Computed values

At the PBEsol level, TiSiO₄ (titanium orthosilicate) [C2, #5] shows an enthalpy of formation of -2.96 eV/atom.
At the PBEsol level, AlHgO₂ [R-3m, #166] (at 2 GPa) shows a cell parameter a of 2.870 Å, a unit-cell edge length c of 19.17 Å, a theoretical density of 9.454 g/cc, an average nearest-neighbor distance ⟨d_NN⟩ of 2.133 Å, a shortest bond length from Al to its first coordination sphere of 1.918 Å and a distance from aluminum to the furthest atom in its first coordination sphere of 1.918 Å.
At the PBEsol level, PbZn2Se3 [Immm] shows an electronic density of states near the Fermi level (within about 0.2 eV) of 0.161 states/eV per atom.
According to PET-OMAD-S (machine-learned potential), fluorite-type cobalt disilicide [Fm-3m, #225] (biaxial ε_∥ = +1.5%, (001) plane) has a frequency of the lowest Γ-point optical mode (negative values denote imaginary frequencies) of 306.0 cm⁻¹.
At the PBE level, Nb₂CSi [Pmmn, #59] shows a cell parameter a of 3.120 Å, a b lattice parameter of 4.780 Å, a unit-cell edge length c of 7.638 Å, a theoretical density of 6.587 g/cc, an average nearest-neighbor distance ⟨d_NN⟩ of 2.249 Å and a shortest bond length from Nb to its first coordination sphere of 2.121 Å.
At the PBEsol level, PdCa₂O₂Cl₂ [I4/mmm, #139] shows an enthalpy of formation of -1.95 eV/atom.
According to PBEsol, TiHfPb₂O₆ [P4mm, #99] has an ε_s of 152.2.
At the PBEsol level, SnSi₂Ge₃ [Imm2, #44] (biaxial ε_∥ = -2.4%, (001) plane) shows a distance from tin to the furthest atom in its first coordination sphere of 2.616 Å and an ε_⊥ (normal to the (001) plane) of 1.907 %.